When TiMoN₂ in Imm2 (ε_biax = -1.6% in the (001) plane) is calculated with PBE, the elastic strain energy is 12.87 meV atom⁻¹ and the average in-plane stress (tensile positive) is -13.16 GPa.
When hexagonal tungsten monocarbide in P-6m2 (ε_biax = +2% in the (0001) plane) is calculated with SevenNet-0 (machine-learned potential), the elastic strain energy is 15.21 meV atom⁻¹ and the average in-plane stress (tensile positive) is 10.93 GPa.